{"formula": "AlCoCuNi", "sg": "Pmmm", "xc": "PBEsol", "remark": "without LO-TO splitting", "ω_max(Γ) [1/cm]": 356}
{"formula": "TiAuAl2", "sg": "P4/mmm", "xc": "HSE06", "atomic volume [A^3/atom]": 16}
{"formula": "In3Ga2Al2As7", "sg": "I-4m2", "xc": "HISS", "electron band mass [m_0]": 0.09}
{"formula": "tetragonal B2CS", "sg": "I-42d", "xc": "LDA", "frequency of the lowest Γ-point optical mode (negative values denote imaginary frequencies) [1/cm]": 394.4}
{"formula": "orthorhombic RuRh2", "sg": "Immm", "xc": "PBEsol", "frequency of the lowest Γ-point optical mode (negative values denote imaginary frequencies) [1/cm]": 159.8, "λ": 0.394, "conduction-electron mean free path at room temperature [nm]": 8.050}
{"formula": "triclinic BaAg2SiS3Se", "sg": "P1", "xc": "HISS", "remark": "doubtful", "calculated energy gap [eV]": 2.4}
{"formula": "NaLi2Ce3S6", "sg": "C2/m", "xc": "PBEsol", "ω_max(Γ) of the simulation cell [1/cm]": 257.2, "maximum site-projected spin moment [μB]": 0.863, "ΔE_mix vs. R-3m NaCeS2 and R-3m LiCeS2 [meV atom⁻¹]": 9.093}
{"formula": "monoclinic NbWRuC3", "sg": "Cm", "xc": "BEEF-vdW", "remark": "doubtful: it includes the strain energy of another functional's geometry", "E_f [eV/atom]": 0.0}